{"compound": "amorphous SiO2 with a methylated surface, used as a model of SiOCH, having 2.8 Si-CH3 and 1.4 OH per square nanometer", "system": "reaction O-H* + B2H6 → O-BH2* + BH3* + H2 (with further changes of bonds), A = 1.45 nm², P = 10 Pa", "method": "transition-state theory on ωB97M-V//r2SCAN+rVV10", "remark": "r2SCAN+rVV10 missed its lab check on sticking probabilities; one patch of a glass that a learned potential made; other bonds change too; the slab may have a lower form", "Arrhenius activation energy of the reaction from the adsorbed state at 250 °C [eV]": 1.13, "log10 of the rate constant from the adsorbed state in s⁻¹ at 250 °C": 0.8, "log10(k_−1/s⁻¹) for the reverse step at 250 °C": 3.3, "log10 of the reaction probability per surface collision at 250 °C": -10.7}